Computed values

## Ba5Ga4Se10 (Cmme)
HSE06 hybrid DFT results
calculated least direct gap: 1.54 eV
calculated band gap with spin-orbit coupling: 1.48 eV

## HoRhSn (P-62m), (10-11) surface plane
r2SCAN meta-GGA results
surface energy: 1.35 J/m²